DFT results

Formula, Symmetry, Case, Theory, Remark, Result
Si2N2O on Si(001), -, "N vacancy (charge -1; 3.2 Å into the amorphous Si2N2O from the interface; nearest its centre are Si at 1.0 Å, Si at 1.6 Å and Si at 2.0 Å) in a stack", PBEsol on HSE06 geometries, atoms' shifts narrowly missed their lab check; one small model of the interface, "defect-induced N 1s XPS binding energy shift in the initial-state approximation for the one atom of the lower-valued of 2 types located 3.3 Å from the center of the defect -0.34 eV; defect-induced ΔEB(N 1s) (initial state, one atom 3.3 Å from the defect center, higher of 2 distinct values there) -0.28 eV; Si 2p ΔBE due to the defect (initial state, single atom, r = 3.4 Å from the defect centre) -0.26 eV; N 1s ΔBE due to the defect (initial state, single atom, r = 3.5 Å from the defect centre) -1.92 eV"
"P_Si associated with H near the interface between SiO2 and Si(001), model 3", -, "located in Si, interface 1 at a distance of 3.4 Å", r2SCAN, one site in one model; not checked against measurements, "energy released on trapping interstitial hydrogen from 8.3 Å inside the silicon (positive if bound, Fermi energy at the silicon valence band top) 0.23 eV; binding energy relative to interstitial H at a depth of 8.3 Å in the Si (positive if bound) with the Fermi level at Si midgap 0.91 eV; energy gained on trapping H from an interstitial site 8.3 Å deep in the Si with EF at the bottom of the Si conduction band 1.23 eV"
"SiMe3(NMe2) adsorbed on AlN(10-10), with one OH on each top Al and one H on each top N", -, "undissociated, 1.08 molecules/nm²", ωB97M-V//r2SCAN+rVV10, "not checked against measurements; the surface is metastable, as it has a lower form", "electronic adsorption energy ΔE_ads, exothermic negative -0.76 eV"
monoclinic HfO2, -, "interstitial Fe atom (Fe(i)), total magnetic moment 3 μB for q = +1 and 2 μB for q = 0", r2SCAN, this method missed its lab check, donor level (+/0) above Ev 3.62 eV; donor level (+/0) below Ec 0.97 eV
tetragonal Ta4N5, I4/m, interstitial Y atom (Y(i)), r2SCAN, -, partial charge on yttrium from Bader analysis 1.70 e; magnetic moment on the Y atom 0 μB; defect relaxation volume 12.5 Å³; closest Y-N contact 2.27 Å
pristine RuAl (110) facet, -, "surface Ru atom (bonded to 6 Al and 4 Ru, and to Pt of the adsorbate; level with the adsorbate-free surface's top heavy atom) beside intact adsorbed Pt(MeCp)Me3, coverage 1.00 × 10¹⁴ cm⁻²", RPBE ΔSCF on r2SCAN+rVV10 geometries, "its lab check passed, but had no case like this; partly dissociated, with a bond stretched by over 18%; at best metastable, as a reacted form is lower", ΔEB(Ru 3d5/2) relative to the substrate line 0.08 eV
β-Si3N4, P63/m, "C–C defect pair (CSi–CSi), global-minimum configuration found for each charge state", r2SCAN, not checked against measurements, "V_rel (q = -2, EF = VBM) -7.3 Å³; relaxation volume for q = -2, EF at the CBM -12.0 Å³; strain derivative of the defect formation energy, dE_f/dε, for biaxial tension in the (001) plane, q = -2, EF at the VBM 347 meV/%; lowest slope of formation energy vs. tensile strain among defect orientations, uniaxial stress along [100], charge -2, Fermi level at the valence band maximum 36 meV/%; upper limit over orientations of the formation energy vs. tensile strain slope, uniaxial stress along [100], charge -2, Fermi energy at the valence band edge 221 meV/%"
non-crystalline In–Ga–Zn oxide with [In]:[Ga]:[Zn] = 3:1:2, -, "O atom (bonded to 1 In, 1 Ga and 2 Zn; 2.99 Å from the defect) at an O vacancy (charge 0; the missing O was bonded to 1 In and 2 Zn; nearest metals Zn at 1.7 Å, Zn at 1.8 Å, In at 1.8 Å, In at 3.2 Å and Ga at 3.5 Å)", LAK on r2SCAN geometries, "such values missed their lab check; a learned potential made the glass; the sign means little, as η is near 1", C_Q (e²qQ/h) of ¹⁷O -2.22 MHz
"step CHOH* → CH* + OH* on the θ phase of CuAl2, (101) facet, Al/Cu-terminated", -, -, optB88-vdW//rev-vdW-DF2, not checked against measurements, reaction energy at infinite separation of the adsorbed species -1.42 eV
gas-phase reaction between Al(C2H5)3 and atomic Br yielding Al(C2H4)(C2H5)2 and HBr by abstraction, -, -, r2SCAN-D4//ωB97X-D3(BJ), the same calculation in ωB97M-V missed its lab check on activation energies; the saddle lies below the separated products, "ΔH‡ (298 K, doublet path, vs. separated reactants) -45.7 kJ mol⁻¹"
Si at the Σ13 (431)[-111] symmetric tilt grain boundary in fcc Cu, -, "substituting for Cu, 3.07 solute atoms per nm²", r2SCAN + Landauer transport, this method missed its lab check on pure metals' clean boundaries; may not be converged, ΔRA relative to the clean boundary 0.158 fΩ m²; areal resistance 0.300 fΩ m²; average probability of electron reflection 25.7 %; Landauer conductance per unit cross-sectional area 0.8582 ×10¹⁵ S/m²
reaction TaCp(CO)4* → Ta(cyclo[CCHCHCHCH])(CO)4* + H* on N-terminated ε-TaN(10-11), -, -, RPBE//rev-vdW-DF2, "this method puts whole depositions too far uphill; an adsorbate's ring lies on the surface, and has nearly left its metal", reaction energy at infinite separation of the adsorbed species -1.00 eV